Q: What does r2SCAN+rVV10 give for IrO<sub>3</sub>(NO<sub>2</sub>)<sub>2</sub> (P4<sub>2</sub>/mnm)?
A: The formation energy per atom is -0.13 eV/atom.